First-principles data

## NaGeN (space group P63mc)
DD-RSH-CAM with spin-orbit coupling results
computed band gap Eg: 2.92 eV

## Ra2CeOsO6 (space group P63/mmc)
HSE06 results
computed band gap Eg: 1.31 eV

## RbScO(CN2) (space group P4/nmm)
HSE06 results
computed band gap Eg: 3.49 eV

## SrSnSe2 (space group C2/m)
HSE06 results
computed band gap Eg: 1.33 eV

## Ag4MnRu3(SO4)8 (space group C2/m)
HSE06 results
computed band gap Eg: 0.19 eV

## KAgF2 (space group P63/mmc)
HSE06 results
computed band gap Eg: 3.59 eV

## Sc3TaO7 (space group C2221)
HSE06 results
computed band gap Eg: 5.09 eV

## SiTeS (space group P21/c)
HSE06 results
computed band gap Eg: 2.67 eV

## MgPt2Al2 (space group I4/mmm)
PBEsol results
computed band gap Eg: 0.00 eV

## AcH2 (space group Fm-3m), no spin
r²SCAN+rVV10 results
computed band gap Eg: 0.00 eV

## Os2HfSn (space group Fm-3m)
r²SCAN+rVV10 results
computed band gap Eg: 0.53 eV

## Ba2Al2S5 (space group C2/c)
HSE06 results
computed band gap Eg: 4.31 eV

## HgZn3Se3S (space group Cm)
HSE06 with spin-orbit coupling results
computed band gap Eg: 1.71 eV

## Cu2BeSnTe4 (space group I-4)
HSE06+D3 results
computed band gap Eg: 0.91 eV

## NaMgZnAlTe4 (space group Pc)
r2SCAN results
computed band gap Eg: 2.39 eV

## KNaSrTaO4F (space group P21/c)
HSE06 results
computed band gap Eg: 5.65 eV

## LiFeO2 (space group Cmc21)
HSE06 results
computed band gap Eg: 2.36 eV

## CsRa3TaO6 (space group R-3c)
HSE06 results
computed band gap Eg: 4.25 eV

## K3YH6 (space group P21/c)
HSE06 results
computed band gap Eg: 4.01 eV

## Ba5MgSc2Mo2O15 (space group P63/mmc)
HSE06 results
computed band gap Eg: 2.99 eV

## TiCuSi (space group Pnma), nonmagnetic calculation
r2SCAN results
computed band gap Eg: 0.00 eV

## Hf15OsO32 (space group P1)
HSE06 results
computed band gap Eg: 2.70 eV

## ZnTiO3 (space group C2/m)
HSE06 results
computed band gap Eg: 3.41 eV
experimental value: ZnTiO3 (R-3): band gap 3.06 eV

## In15RhO24 (space group C2)
HSE06 results
computed band gap Eg: 1.53 eV

## Li5Be4Mo8Si12N32 (space group C2/m)
r²SCAN+rVV10 results
computed band gap Eg: 0.00 eV

## BN (space group F-43m)
HSE06 results
computed band gap Eg: 5.80 eV
experimental value: band gap 6.4 eV (zincblende, 300 K)

## HfZrO2S2 (space group P21)
HSE06 results
computed band gap Eg: 3.63 eV

## Cs3Al11O18 (space group P-3m1)
HSE06 results
computed band gap Eg: 5.48 eV

## Rb4Nb4SbO6(B2O5)3(BO3) (space group P1)
HSE06 results
computed band gap Eg: 4.48 eV

## Ag2Hg4Ni3F30 (space group R-3)
HSE06 results
computed band gap Eg: 3.12 eV

## Na2SO3 (space group P-3)
r2SCAN results
computed band gap Eg: 5.40 eV

## TiVO4 (space group C2/m)
r²SCAN+U results
computed band gap Eg: 0.75 eV